DFT results

* In₄Se₃S₂ (space group C2/m), element: In: a learned potential, harmonic, on a structure that the potential relaxed and DFT didn't lowest zone-center optical phonon frequency (MLIP, imaginary shown as negative) 57 1/cm, MLIP highest zone-center phonon frequency without the non-analytical correction 259 1/cm, lowest phonon frequency at cell-doubling wavevectors from a machine-learning potential (negative if imaginary) 26 1/cm, MLIP minimum phonon frequency ω_min (negative if imaginary, otherwise 0) 0 1/cm, maximum phonon frequency (machine-learning potential) 263 1/cm, first moment of the normalised phonon DOS from a machine-learned potential 133 1/cm
* Sc₂BC₂ (space group I4/mmm): r²SCAN total magnetic moment per atom 0.00 Bohr magnetons per atom
* ScTi₄N₄ (space group I4/m): r²SCAN D_calc 4.94 g/cm³, energy relative to competing phases 37 meV atom⁻¹, cohesion energy 6.47 eV per atom, density of states at the Fermi energy 0.32 per eV per atom
* CuGeAsTe (space group Pca21): r²SCAN+rVV10 modulus of rigidity (G) 31 GPa, elastic modulus (E) 81 GPa
* TmAgTe₂ (space group P3m1): r²SCAN modulus of rigidity (G) 14 GPa, elastic modulus (E) 39 GPa
* Ti₄Ni₃Ga (space group R3̄m): r²SCAN D_calc 6.49 g/cm³, energy relative to competing phases 71 meV atom⁻¹, cohesion energy 4.81 eV per atom, density of states at the Fermi energy 1.08 per eV per atom
* Tl2TiO3 (space group Pnma): Boltzmann equation in r²SCAN fraction of the phonon thermal conductivity carried by interband tunneling at room temperature (r2SCAN BTE) 24.24 %, max-to-min anisotropy ratio of the phonon thermal conductivity at room temperature from r²SCAN BTE calculations 1.83, worst-direction phonon thermal conductivity k_ph at room temperature (Boltzmann transport, r2SCAN) 0.82 W/(m·K), ⟨Γ/ω⟩ (phonon BTE, r2SCAN, 300 K) 6.13 %, r²SCAN-calculated mean κ_ph at room temperature 1.04 W/(m·K)
* α-BaCaAlF₇: HSE theoretical electronic band gap 9.50 eV
* Ta₃Al₂N (space group P4₁32): r²SCAN bulk elastic modulus 227 GPa
* Ag₂CdSnTe₂Se₂ (space group Fmm2): Boltzmann equation in r²SCAN+rVV10 fraction of the phonon thermal conductivity carried by interband tunneling at room temperature (r2SCAN BTE) 18.93 %, mean phonon Γ/ω (r2SCAN+vdW, 300 K) 8.0 %
* CaY₂O₄ (space group Pnma): PBE0 total magnetic moment per atom 0.00 Bohr magnetons per atom
* ZnZrNb₂O₈ (space group C2/c): r²SCAN total magnetic moment per atom 0.00 Bohr magnetons per atom
* CsMnH₃ (space group P6₃/mmc): r²SCAN total magnetic moment per atom 0.00 Bohr magnetons per atom
* Rb2Te3 (space group Pnma), temperature: 600, bands: hse06, carriers: electrons, doping: 19: strained cells' levels (r²SCAN, without spin-orbit coupling) deformation potential Ξ of the conduction band 1.6 eV
* ordered CdTe₀.₈Se₀.₂ (space group R3m): r²SCAN+rVV10 total magnetic moment per atom 0.00 Bohr magnetons per atom
* NbMoB (space group Cmcm): r²SCAN D_calc 8.59 g/cm³, energy relative to competing phases 42 meV atom⁻¹, cohesion energy 6.64 eV per atom, density of states at the Fermi energy 0.38 per eV per atom